Simulation summary

GGA-PBEsol predicts that Al$_3$Cu$_2$CoNbScLi (space group Pm) has a volume of 15 Å³/atom. r²SCAN gives Zr$_4$MgN$_5$ (space group Immm) (biaxial ε$_∥$ = +1.5%, (001) plane) a longest distance from Mg to its first shell of neighbours of 2.301 Å and a strain normal to the (001) plane of -0.838 %. GGA-PBEsol gives GaFe$_8$C$_4$ (space group I4/m) a calculated band gap of 0.0 eV. r²SCAN gives Au4S6SeTe (space group No. 1) (on the lattice of Ag4TeSeS6) a median energy of the optical transitions of 3.879 eV. DFT-LDA gives ScB2N3 (space group P63/m) (remark: doubtful: it includes the strain energy of another functional's geometry) a formation energy of -1.4 eV/atom. PET-OMat-S (machine-learned potential) gives FeMn$_2$Cr (space group Fm$\bar{3}$m) a formation energy of 0.0 eV/atom. r²SCAN+SOC predicts that MoNb$_2$TaC$_4$ (space group P$\bar{1}$) (atomic ordering with P$\bar{1}$ symmetry) (remark: doubtful: it includes the strain energy of another functional's geometry) has an energy relative to the C2/m order of -7.284 meV/atom. rMS-RPBEl gives GaAl5SbAs5 (space group Pmm2) an electron effective mass of 0.19 m_e.